| Formula | Space group | Theory | Remark | Energy of mixing from Os2PO5 and Ru2PO5 in the I41/amd structure [meV/atom] |
|---|---|---|---|---|
| RuOs3P2O10 | C2/m | N12 | doubtful: it includes the strain energy of another functional's geometry | -3.376 |